Crystal & Case & Theory & Remark & Zero-point correction to the adsorption energy before reaction [eV] \\
\hline
hydroxylated α-Al2O3(0001), with 5.1 terminal OH and 5.1 bridging OH per nm² & reaction O-H* + MgCp2 → O-Mg(C5H5)* + CpH (first ligand exchange), 1.37 nm² cell & r2SCAN+rVV10 & a ligand has slipped in that state; includes a rearrangement of the surface; other bonds change too & -0.03 \\